According to r2SCAN ΔSCF on r2SCAN+rVV10 geometries, an In atom (bonded to 2 O of the surface) of intact adsorbed InCp on OH-terminated amorphous InGaZnO₄ (6.9 OH nm⁻²) (at a coverage of 0.86/nm²) (remark: its lab check passed, but had no case like this; one small patch, and a learned potential made the glass; the surface is metastable, as it has a lower form; partly dissociated, with a bond stretched by over 18%) has a XPS chemical shift of In 3d5/2 from the substrate component of 0.57 eV, a ΔBE_initial(In 3d5/2) vs. substrate peak of 0.25 eV and an In 3d5/2 core-level shift from the substrate line (final-state part only) of 0.32 eV.